First-principles data

| Formula | Case | Functional | Remark | Isotropic ²⁷Al hyperfine coupling a [MHz] | Axial ²⁷Al hyperfine coupling b (A∥ = a + 2b) [MHz] |
|---|---|---|---|---|---|
| aluminum nitride | B_Al–O_N pair, charge 0, spin 1/2, about Cs symmetry, nucleus: Al with 4 N at 1.89 to 1.92 Å, 3.11 Å from the atom with the most spin, mean of 2 alike | DD-PBE0 on HSE06 geometries | the isotropic part lacks core polarization | 22.6 | 1.52 |
| corundum (alumina) | La_Al–Zr_Al pair, charge -1, spin 1, about C1 symmetry, nucleus: Al with 6 O at 1.73 to 2.03 Å, 3.32 Å from the atom with the most spin | PBEsol on HSE06 geometries | the isotropic part lacks core polarization | 16.6 | 0.75 |